{"formula": "chalcopyrite CdSnP₂", "experimental value": "band gap 1.2 eV, band gap 1.17 eV (chalcopyrite)", "xc": "HSE06", "calculated smallest valence-to-conduction band separation at the same k-point [eV]": 1.20, "calculated energy gap including spin-orbit interaction [eV]": 1.19}